First-principles data

According to r2SCAN+rVV10, ZnBr2 (zinc bromide) (I4_1/acd, #142) has a density of states effective mass for electrons of 0.33 mₑ, a conduction band effective density of states N_c at room temperature of 4.9e+18 cm⁻³, an energy distance from the lowest conduction band to the next of 0.91 eV, a hole effective mass m_p* of 3.0 mₑ, an effective hole mass for density of states calculations of 5.3 mₑ and an effective DOS N_v (T = 300 K) of 3e+20 cm⁻³.
According to r2SCAN+rVV10, Tl3La2CeTe6 (C2/m) has a density of states effective mass for electrons of 12 mₑ, a conduction band effective density of states N_c at room temperature of 1e+21 cm⁻³, an energy separation to the next conduction band of the same spin of 0.00 eV, an E_CBM(opposite spin) − E_CBM of 0.23 eV, an effective hole mass for density of states calculations of 13 mₑ and an effective DOS N_v (T = 300 K) of 1.1e+21 cm⁻³.
At the r2SCAN+rVV10 level, LiBaPuS3 (P2_1/m, #11) shows a density of states effective mass for electrons of 3.0 mₑ, a conduction band effective density of states N_c at room temperature of 1.3e+20 cm⁻³, an energy separation to the next conduction band of the same spin of 0.00 eV, an E_CBM(opposite spin) − E_CBM of 0.36 eV, a hole effective mass m_p* of 0.89 mₑ and an effective hole mass for density of states calculations of 0.95 mₑ.
At the r2SCAN+U+rVV10 level, KNaMoBr6 (P-31c, #163) shows a density of states effective mass for electrons of 0.91 mₑ, a conduction band effective density of states N_c at room temperature of 2.2e+19 cm⁻³, an energy separation to the next conduction band of the same spin of 0.03 eV, an E_CBM(opposite spin) − E_CBM of 1.55 eV, a hole effective mass m_p* of 2.9 mₑ and an effective hole mass for density of states calculations of 3.2 mₑ.
At the r2SCAN+rVV10 level, LaY2In3Te6 (C2/m, #12) shows a density of states effective mass for electrons of 1.9 mₑ, a conduction band effective density of states N_c at room temperature of 6.3e+19 cm⁻³, an energy distance from the lowest conduction band to the next of 0.09 eV, a hole effective mass m_p* of 0.19 mₑ, an effective hole mass for density of states calculations of 0.18 mₑ and an effective DOS N_v (T = 300 K) of 1.9e+18 cm⁻³.
According to r2SCAN+rVV10, RbLiGa2Br8 (R-3, #148) has a density of states effective mass for electrons of 0.51 mₑ, a conduction band effective density of states N_c at room temperature of 9.1e+18 cm⁻³, an energy distance from the lowest conduction band to the next of 0.37 eV, a hole effective mass m_p* of 5.7 mₑ, an effective hole mass for density of states calculations of 13 mₑ and an effective DOS N_v (T = 300 K) of 1.2e+21 cm⁻³.
At the r2SCAN meta-GGA level, Na3Tm3ZrS8 (R-3m, #166) shows a density of states effective mass for electrons of 0.90 mₑ, a conduction band effective density of states N_c at room temperature of 2.2e+19 cm⁻³, an energy distance from the lowest conduction band to the next of 0.06 eV, a hole effective mass m_p* of 0.86 mₑ, an effective hole mass for density of states calculations of 2.1 mₑ and an effective DOS N_v (T = 300 K) of 7.5e+19 cm⁻³.
According to r2SCAN+U, CoTaNbO6 (P4_2nm, #102) has a density of states effective mass for electrons of 4.9 mₑ, a conduction band effective density of states N_c at room temperature of 2.7e+20 cm⁻³, an energy separation to the next conduction band of the same spin of 0.01 eV, a hole effective mass m_p* of 5.4 mₑ, an effective hole mass for density of states calculations of 6.6 mₑ and an effective DOS N_v (T = 300 K) of 4.3e+20 cm⁻³.